DFT results

## Y₃GaAl₃P₇ [R3m]
HSE06 results
mass density: 3.068 g/cc
nearest-neighbor distance averaged over all atoms: 2.456 Å
lattice constant a: 4.037 Å
unit-cell edge length c: 72.96 Å
mean Y-site bond distance (CN = 4): 2.661 Å

## Fe₂Pd₉Bi [I4/mmm], I4/mmm order with 56% unlike pairs
r2SCAN results
mass density: 11.53 g/cc
nearest-neighbor distance averaged over all atoms: 2.719 Å
lattice constant a: 5.591 Å
unit-cell edge length c: 23.55 Å